SevenNet-0 (machine-learned potential) gives Ba₆CdBiSb (P6̄, no. 174) a c44 of 10.65 GPa, a polycrystalline Poisson's ratio ν (Hill average) of 0.334, a longitudinal acoustic velocity (polycrystalline average) of 2.392 km/s, a transverse sound velocity v_t of the polycrystalline aggregate of 1.194 km/s and a θ_D^el of 112.3 K.